First-principles data

Compound, System, Theory, Remark, Result
TiN(100) with one Ti at 4.2 Å depth replaced by Hf, -, rev-vdW-DF2, this method missed its lab check on pure metals, "substitutional formation energy E_form (Hf supplied by solid hafnium, Ti removed to solid titanium) 0.26 eV"
Au at an Zr site in a-Ru₅₀Zr₅₀, mean over sites, r2SCAN meta-GGA, not checked against measurements; a learned potential made the glass; only 1 site gave a value, substitutional defect formation energy (bulk Au and bulk Zr reservoirs) 1.16 eV
Ga on Zr's site in amorphous Cu50Zr50, mean over sites, RPBE on r²SCAN geometries, not checked against measurements; a learned potential made the glass; only 1 site gave a value, substitutional defect formation energy (bulk Ga and bulk Zr reservoirs) -0.29 eV
one substitutional I at a first-layer Si site on Mo/Si-terminated MoSi₂(110) in its tetragonal form, I relaxes off the site, rev-vdW-DF2, this method missed its lab check on pure metals, "substitution energy of I for Si (I referenced to gas-phase HI minus ½ H₂, Si to solid Si) -0.92 eV; solute segregation energy (zero at the corresponding site 4.5 Å deep, negative where this site is more stable) -5.18 eV"
Li at an Ta site in a-Ta₅₀C₂₅N₂₅, mean over sites, r2SCAN meta-GGA, not checked against measurements; a learned potential made the glass, substitutional defect formation energy (bulk Li and bulk Ta reservoirs) 0.63 eV
Li at an Hf site in a-Hf₄₁Si₁₁N₄₈, mean over sites, RPBE on r²SCAN geometries, not checked against measurements; a learned potential made the glass, substitutional defect formation energy (bulk Li and bulk Hf reservoirs) 1.11 eV
H_Ru defect 4.4 Å below the Ru(101̄1) surface, "H sits at the side of the vacancy, whose formation is included", r²SCAN+rVV10 on rescaled rev-vdW-DF2 geometries, the same calculation in rev-vdW-DF2 missed its lab check on pure metals, E_subst(H_Ru) relative to ½ H₂(g) and Ru(s) 2.59 eV
H_Nb defect 2.2 Å below the Nb(110) surface, "H sits at the side of the vacancy, whose formation is included", rev-vdW-DF2, "this method missed its lab check on pure metals; metastable, as a structure with a displaced host atom lies over 1 eV lower", "E_subst(H_Nb) relative to ½ H₂(g) and Nb(s) 2.24 eV; solute segregation energy (zero at the corresponding site 4.6 Å deep, negative where this site is more stable) 0.19 eV"
Zr substituted for one Ta atom 3.7 Å beneath the N-terminated (101̄1) surface of ε-TaN, -, BEEF-vdW on rescaled rev-vdW-DF2 geometries, the same calculation in rev-vdW-DF2 missed its lab check on pure metals, "substitutional formation energy E_form (Zr supplied by solid zirconium, Ta removed to solid tantalum) -1.12 eV"
Hf in place of one Ru atom 2.1 Å below the Al/Ru-terminated RuAl(110) surface, -, BEEF-vdW on rescaled rev-vdW-DF2 geometries, the same calculation in rev-vdW-DF2 missed its lab check on pure metals, "substitutional formation energy E_form (Hf supplied by solid hafnium, Ru removed to solid ruthenium) -0.60 eV; solute segregation energy (zero at the corresponding site 4.2 Å deep, negative where this site is more stable) -0.85 eV"
Ti in place of one Si atom in the top plane of the Si/Ti-terminated TiSi(210) surface, axes b < c < a, BEEF-vdW on rescaled rev-vdW-DF2 geometries, the same calculation in rev-vdW-DF2 missed its lab check on pure metals, "substitutional formation energy E_form (Ti supplied by solid titanium, Si removed to solid silicon) 2.48 eV; solute segregation energy (zero at the corresponding site 5.0 Å deep, negative where this site is more stable) -0.17 eV"
single Nb-for-Si substitution in the terminating Si plane of NbSi₂(101̄2), -, BEEF-vdW on rescaled rev-vdW-DF2 geometries, the same calculation in rev-vdW-DF2 missed its lab check on pure metals, "substitutional formation energy E_form (Nb supplied by solid niobium, Si removed to solid silicon) 1.75 eV; solute segregation energy (zero at the corresponding site 4.1 Å deep, negative where this site is more stable) -0.10 eV"
Ge at an Mo site in a-MoN, mean over sites, r2SCAN meta-GGA, not checked against measurements; a learned potential made the glass, substitutional defect formation energy (bulk Ge and bulk Mo reservoirs) 2.28 eV
Rh-doped Cu(111) (one substitutional Rh in the topmost layer), -, RPBE on rescaled rev-vdW-DF2 geometries, the same calculation in rev-vdW-DF2 missed its lab check on pure metals, "substitutional formation energy E_form (Rh supplied by solid rhodium, Cu removed to solid copper) 0.11 eV; solute segregation energy (zero at the corresponding site 4.1 Å deep, negative where this site is more stable) 0.22 eV"
K on Ta's site in amorphous Ta50Si20N30, mean over sites, PBEsol on r²SCAN geometries, not checked against measurements; a learned potential made the glass, substitutional defect formation energy (bulk K and bulk Ta reservoirs) 3.80 eV
Pd in place of one Co atom 4.0 Å below the ferromagnetic Co(0001) surface, -, RPBE on rescaled rev-vdW-DF2 geometries, the same calculation in rev-vdW-DF2 missed its lab check on pure metals, substitution energy of Pd for Co relative to solid Pd and ferromagnetic bulk Co 0.33 eV
"Ag_Si in Ti₅Si₃(0001) (Si/Ti-terminated, site depth 5.1 Å)", -, BEEF-vdW on rescaled rev-vdW-DF2 geometries, the same calculation in rev-vdW-DF2 missed its lab check on pure metals, "substitutional formation energy E_form (Ag supplied by solid silver, Si removed to solid silicon) 3.07 eV"
Zn at an Ta site in a-Ta₄₀W₃₅Si₂₅, mean over sites, RPBE on r²SCAN geometries, not checked against measurements; a learned potential made the glass; only 2 sites gave a value, substitutional defect formation energy (bulk Zn and bulk Ta reservoirs) 1.03 eV
Rh in place of one Mo atom 2.4 Å below the Si-terminated Mo3Si(110) surface, -, RPBE on rescaled rev-vdW-DF2 geometries, the same calculation in rev-vdW-DF2 missed its lab check on pure metals, "substitutional formation energy E_form (Rh supplied by solid rhodium, Mo removed to solid molybdenum) 0.29 eV; solute segregation energy (zero at the corresponding site 4.1 Å deep, negative where this site is more stable) -0.27 eV"
Ge substituting for one Ti atom 4.2 Å beneath the Si-terminated (021) surface of C49-TiSi₂, axes a < c < b, RPBE on rescaled rev-vdW-DF2 geometries, the same calculation in rev-vdW-DF2 missed its lab check on pure metals; the real surface would probably be partly covered by its own adatoms, "substitutional formation energy E_form (Ge supplied by solid germanium, Ti removed to solid titanium) 4.57 eV"
Ga at an Cu site in a-Cu₅₀Ta₅₀, mean over sites, RPBE on r²SCAN geometries, not checked against measurements; a learned potential made the glass; only 2 sites gave a value, substitutional defect formation energy (bulk Ga and bulk Cu reservoirs) -0.48 eV
Pd in place of one Ni atom 1.6 Å below the Ni/Si-terminated NiSi(010) surface, axes b < a < c, BEEF-vdW on rescaled rev-vdW-DF2 geometries, the same calculation in rev-vdW-DF2 missed its lab check on pure metals, "substitution energy of Pd for Ni relative to solid Pd and ferromagnetic bulk Ni 0.34 eV; solute segregation energy (zero at the corresponding site 5.0 Å deep, negative where this site is more stable) 0.01 eV"
Si-terminated tetragonal WSi₂(112) with one W atom 5.1 Å below the surface replaced by Rh, -, r²SCAN+rVV10 on rescaled rev-vdW-DF2 geometries, the same calculation in rev-vdW-DF2 missed its lab check on pure metals, "substitutional formation energy E_form (Rh supplied by solid rhodium, W removed to solid tungsten) 0.14 eV"
single platinum atom in place of Ni in the top plane of the ferromagnetic Ni (100) surface, -, rev-vdW-DF2, this method missed its lab check on pure metals, "substitution energy of Pt for Ni relative to solid Pt and ferromagnetic bulk Ni -0.41 eV; solute segregation energy (zero at the corresponding site 5.2 Å deep, negative where this site is more stable) -0.28 eV"
Re at an Ti site in a-TiB₂, mean over sites, PBEsol on r²SCAN geometries, not checked against measurements; a learned potential made the glass, substitutional defect formation energy (bulk Re and bulk Ti reservoirs) 1.25 eV
Pd-doped Rh(110) (one substitutional Pd in the topmost layer), -, BEEF-vdW on rescaled rev-vdW-DF2 geometries, the same calculation in rev-vdW-DF2 missed its lab check on pure metals, "substitutional formation energy E_form (Pd supplied by solid palladium, Rh removed to solid rhodium) -0.31 eV; solute segregation energy (zero at the corresponding site 5.2 Å deep, negative where this site is more stable) -0.62 eV"
Pt at an Mo site in a-Mo₂C, mean over sites, RPBE on r²SCAN geometries, not checked against measurements; a learned potential made the glass, substitutional defect formation energy (bulk Pt and bulk Mo reservoirs) 0.27 eV
Ge on Ru's site in amorphous Ru50Ti50, mean over sites, RPBE on r²SCAN geometries, not checked against measurements; a learned potential made the glass, substitutional defect formation energy (bulk Ge and bulk Ru reservoirs) -0.52 eV
Li on Ta's site in amorphous Ta75Si25, mean over sites, RPBE on r²SCAN geometries, not checked against measurements; a learned potential made the glass, substitutional defect formation energy (bulk Li and bulk Ta reservoirs) 0.84 eV
Pd in place of one Si atom in the top plane of the Si-terminated TaSi2(10-12) surface, -, BEEF-vdW on rescaled rev-vdW-DF2 geometries, the same calculation in rev-vdW-DF2 missed its lab check on pure metals, "substitutional formation energy E_form (Pd supplied by solid palladium, Si removed to solid silicon) 0.84 eV; solute segregation energy (zero at the corresponding site 4.2 Å deep, negative where this site is more stable) -0.50 eV"
substitutional hydrogen impurity on a host site 2.3 Å below the stepped (321) face of molybdenum, "H sits at the side of the vacancy, whose formation is included", rev-vdW-DF2, "this method missed its lab check on pure metals; metastable, as a structure with a displaced host atom lies over 1 eV lower", "E_subst(H_Mo) relative to ½ H₂(g) and Mo(s) 2.56 eV; solute segregation energy (zero at the corresponding site 4.0 Å deep, negative where this site is more stable) 0.05 eV"
Be at an Hf site in a-Hf₄₁Si₁₁N₄₈, mean over sites, PBEsol on r²SCAN geometries, not checked against measurements; a learned potential made the glass, substitutional defect formation energy (bulk Be and bulk Hf reservoirs) 2.23 eV